Simulation summary

We ran DFT (r2SCAN) on the (10-10) face of Mg3Au (P6_3/mmc) (Mg2Au-terminated, with Mg2Au beneath) and found that its workfunction is 3.6 eV.
We ran DFT (r2SCAN) on the (110) surface of NiRu2Ga3 (Cmmm) (ending in Ni over Ga) and found that its workfunction is 4.3 eV.